β-MnO2 (P42/mnm) by PBEsol+DMFT → largest lasting moment of a d shell in the paramagnet 2.878 μB, largest instantaneous moment of a d shell 3.087 μB
GeMnSe4 (C2/m) by optPBE-vdW → volume 23 Å³ per atom
BaBi2 (P21/m) by MACE-MPA-0 (machine-learned potential) → shear modulus (Hill average) 15.79 GPa, Young's modulus (Hill average) 40.46 GPa, Poisson's ratio (Hill average) 0.281, longitudinal speed of sound in a polycrystal 2.553 km/s, transverse speed of sound in a polycrystal 1.409 km/s, elastic Debye temperature 138.3 K
ordered MnS0.5Se0.5 (I41/amd) by MACE-MPA-0 (machine-learned potential) (remark: not the ground state; without LO-TO splitting) → highest zone-center phonon frequency 249 cm⁻¹
PuSe (Pm-3m) by optB86b-vdW (remark: without LO-TO splitting) → highest zone-center phonon frequency 120 cm⁻¹
CoGeRuZr (P-43m) by r²SCAN → calculated band gap 0.0 eV
C4F6 (R-3m), +2% (0001) biaxial strain by HSE06+D3 (remark: without LO-TO splitting) → highest zone-center phonon frequency 2441 cm⁻¹
Ge4HfMn3Zr (Fmm2) by PBEsol → volume 15 Å³ per atom
CsCuSe (P63/mmc) by PBEsol → hole mass (harmonic mean over directions) 0.146 m_e, shear modulus (Hill average) 22.62 GPa, Young's modulus (Hill average) 56.91 GPa, elastic constant C11 87.05 GPa, elastic constant C12 34.01 GPa
C10H15N3O8 (P1) by HSE06+D3 (remark: doubtful) → mean electron effective mass 5.81 electron masses
Hf2N4TiZr (C2/m), +1% strain applied along the [100] axis by r²SCAN → density of states within about 0.2 eV of the Fermi level 0.355 states/eV per atom, energy relative to the unstrained cell 1.213 meV/atom, uniaxial stress, positive in tension 3.624 GPa
Cu4SSb4Se3Te4 (Pm), -2% (001) biaxial strain by r2SCAN+D3(BJ) → hole mass (harmonic mean over directions) 0.393 m_e, energy relative to the unstrained cell 7.232 meV/atom, mean in-plane stress, positive in tension -2.281 GPa